Hf$_4$InN$_4$ (I4/m)
functional: GGA-PBEsol
density of states within about 0.2 eV of the Fermi level: 0.339 states/eV per atom
elastic constant C11: 214.8 GPa
elastic constant C12: 198.8 GPa
elastic constant C13: 82.89 GPa
elastic constant C33: 516.8 GPa
elastic constant C44: 83.34 GPa

face-centered cubic palladium, uniaxially strained by +3.6% along [110]
functional: r²SCAN
density of states within about 0.2 eV of the Fermi level: 2.062 states/eV per atom
mean Fermi velocity: 3.031 10⁵ m/s
Drude plasma energy (mean over directions): 7.414 eV
resistivity times mean free path, ρλ (mean over directions): 4.331 10⁻¹⁶ Ω m²
energy relative to the unstrained cell: 5.408 meV/atom
uniaxial stress, positive in tension: 2.678 GPa
measured: unstrained Pd (Fm-3m): plasma energy = 6.5 eV (crystalline, Drude fit)

AlCu (Cmme)
functional: GGA-PBEsol
remark: doubtful
density of states within about 0.2 eV of the Fermi level: 0.258 states/eV per atom

Zr2TaMo3 (P2/m)
functional: HSE
density of states within about 0.2 eV of the Fermi level: 0.908 states/eV per atom

D019 Co$_3$W, -1% (0001) biaxial strain
functional: r²SCAN
density of states within about 0.2 eV of the Fermi level: 0.579 states/eV per atom
spin polarisation near the Fermi level: 16.28 %
largest spin moment on one atom: 0.739 μB
energy relative to the unstrained cell: 4.618 meV/atom
mean in-plane stress, positive in tension: -6.748 GPa

PdCo$_4$Fe (P2/m)
functional: PBEsol+SOC
density of states within about 0.2 eV of the Fermi level: 0.951 states/eV per atom
largest spin moment on one atom: 2.732 μB
largest orbital moment on one atom, in size: 0.085 μB

Al$_3$Ni$_5$ (Cmmm), +1% (010) biaxial strain
functional: WC
density of states within about 0.2 eV of the Fermi level: 0.484 states/eV per atom

PtZrVS$_6$ (P3m1)
functional: LDA
density of states within about 0.2 eV of the Fermi level: 0.325 states/eV per atom
spin polarisation near the Fermi level: 72.54 %
largest spin moment on one atom: 1.071 μB

TiZr$_2$TaN$_4$ (Pmm2)
functional: vdW-DF2
density of states within about 0.2 eV of the Fermi level: 0.386 states/eV per atom

Pt$_5$IrNb$_2$ (I4/mmm), uniaxially strained by -3% along [100]
functional: optB88-vdW
density of states within about 0.2 eV of the Fermi level: 0.950 states/eV per atom

WHf$_2$Sb (P4/mmm)
functional: TPSS
density of states within about 0.2 eV of the Fermi level: 0.714 states/eV per atom
mean Fermi velocity: 4.191 10⁵ m/s

W$_3$Nb$_5$ (P4/mmm)
functional: HSE12
density of states within about 0.2 eV of the Fermi level: 0.762 states/eV per atom

GaFe$_5$ (Cmmm), -1.6% (001) biaxial strain
functional: GGA-PBEsol
density of states within about 0.2 eV of the Fermi level: 0.841 states/eV per atom
spin polarisation near the Fermi level: -6.06 %
largest spin moment on one atom: 2.282 μB
energy relative to the unstrained cell: 2.620 meV/atom
mean in-plane stress, positive in tension: -2.359 GPa

SrLaAu2P2 (P-3m1), -2.4% uniaxial strain along [11-20]
functional: r²SCAN
density of states within about 0.2 eV of the Fermi level: 0.337 states/eV per atom
energy relative to the unstrained cell: 5.677 meV/atom
uniaxial stress, positive in tension: -3.323 GPa

SnCuNb (P6$_3$/mmc)
functional: HISS
density of states within about 0.2 eV of the Fermi level: 0.685 states/eV per atom

Hf3BN2 (Immm)
functional: WC
density of states within about 0.2 eV of the Fermi level: 0.234 states/eV per atom

SnBa$_2$Ge (Amm2)
functional: PBEsol+D3(BJ)
density of states within about 0.2 eV of the Fermi level: 0.392 states/eV per atom
mean Fermi velocity: 3.004 10⁵ m/s

Al$_5$N$_2$As$_2$Sb (R3m)
functional: r²SCAN
density of states within about 0.2 eV of the Fermi level: 0.120 states/eV per atom

InRhIrTa (I-4m2)
functional: GGA-PBEsol
density of states within about 0.2 eV of the Fermi level: 0.407 states/eV per atom
mean Fermi velocity: 2.975 10⁵ m/s
shear modulus (Hill average): 92.25 GPa
Young's modulus (Hill average): 245.6 GPa
elastic constant C11: 308.2 GPa
elastic constant C12: 206.9 GPa

Ba$_4$GeP (P4/mmm), +1.8% [110]/[001] shear strain
functional: GGA-PBEsol
density of states within about 0.2 eV of the Fermi level: 0.741 states/eV per atom
energy relative to the unstrained cell: 0.210 meV/atom
shear stress: 0.101 GPa

Ti5Pd (P4/mmm)
functional: WC
density of states within about 0.2 eV of the Fermi level: 1.290 states/eV per atom

In$_4$SbAs$_5$ (Imm2)
functional: SG4
density of states within about 0.2 eV of the Fermi level: 0.188 states/eV per atom

Al$_4$TaZr (F-43m)
functional: HSE
density of states within about 0.2 eV of the Fermi level: 0.399 states/eV per atom

Y2ZrN3 (P-3m1), at 16 GPa
functional: r²SCAN+D3(BJ)
density of states within about 0.2 eV of the Fermi level: 0.170 states/eV per atom

CuIrWV (Pmmm)
functional: MS0
density of states within about 0.2 eV of the Fermi level: 0.539 states/eV per atom
mean Fermi velocity: 4.852 10⁵ m/s

Sn$_2$Ni$_3$Cu$_2$ (R-3m)
functional: r²SCAN+rVV10
density of states within about 0.2 eV of the Fermi level: 0.466 states/eV per atom

InAg$_2$Ta (F-43m)
functional: rMS-RPBEl
density of states within about 0.2 eV of the Fermi level: 0.629 states/eV per atom
mean Fermi velocity: 3.190 10⁵ m/s

ScInO (R-3m)
functional: rMS-RPBEl
density of states within about 0.2 eV of the Fermi level: 0.340 states/eV per atom

aluminium (Al) (Cmcm)
functional: r²SCAN+D3(BJ)-ATM
density of states within about 0.2 eV of the Fermi level: 0.367 states/eV per atom
mean Fermi velocity: 13.31 10⁵ m/s

marcasite-type ruthenium dinitride, uniaxially strained by +4.5% along [001]
functional: r²SCAN
remark: doubtful: the average over energy may be far from the value at the Fermi level itself, and can even change the other way
density of states within about 0.2 eV of the Fermi level: 0.396 states/eV per atom

AlGaZr (Pmma)
functional: r²SCAN
density of states within about 0.2 eV of the Fermi level: 0.312 states/eV per atom

AlAuCa (P-62m)
functional: LDA
density of states within about 0.2 eV of the Fermi level: 0.585 states/eV per atom